* NbAs [I41md], +2% biaxial strain in the (110) plane, other dimensions held: DFT (LDA) lowest zone-center optical phonon frequency (negative if imaginary) 144.4 cm^-1
* B2 NiMn [Pm-3m], +1.6% uniaxial strain along [110], other dimensions held: DFT-HSE06 lowest zone-center optical phonon frequency (negative if imaginary) 240.9 cm^-1
* ZnC4H4O4 [C2]: DFT-r2SCAN lowest zone-center optical phonon frequency (negative if imaginary) 83.24 cm^-1, average electronic part of the relative permittivity 2.450, directionally averaged long-wavelength refractive index 1.565
* LiAgGa$_2$Te$_4$ [#121]: DFT-PBEsol lowest zone-center optical phonon frequency (negative if imaginary) 40.18 cm^-1